First-principles data

HSE06 run on diamond cubic silicon (#227), Au substitutional (Au_Si), charge 0, spin 1/2, about C1 symmetry, nucleus: Si with 3 Si at 2.33 to 2.36 Å and 1 Au at 2.44 Å, with the most spin (remark: not the lowest state that a search found; the ground state is unsure) finished: Voronoi spin population of the atom = 0.216 electrons, Ns↑ − Ns↓ in the atom's PAW sphere = 0.012 electrons, PAW-sphere p spin population of the atom = 0.082 electrons, d-orbital spin population in the atom's PAW sphere = 0.001 electrons